a free-standing (101) film of 3 cation layers cut from polar orthorhombic (Pca21) HfO2 (polar axis c, bare, faces named by its polarization as cut) was studied in r²SCAN on r²SCAN+rVV10 geometries (remark: not checked against measurements; the film left that phase as it relaxed, and what it became depends on the search), where its excess energy per surface area (mean of both faces, relative to the crystal) equals 1.739 J/m², its energy relative to the bulk monoclinic (P21/c) phase equals 1378.4 meV per cation and its vacuum level at the polarization's positive face minus that at its negative face equals 0.00 eV.
Within PBEsol on r²SCAN+rVV10 geometries, a free-standing (011) film of 8 cation layers cut from polar orthorhombic (Pca21) Hf0.5Zr0.5O2 (polar axis c, Hf and Zr in alternate planes, 1×2 cell, with 1 × (OH⁻ added on the positive face and H⁺ added on the negative face) per 75 Å² cell) (remark: not checked against measurements; includes the effect of the field from its faces' net charge) is found to have an excess energy per surface area (mean of both faces, relative to the crystal and free H2O at 0 K) of 1.346 J/m² and an energy relative to the bulk monoclinic (P21/c) phase and free H2O at 0 K of 449.0 meV per cation.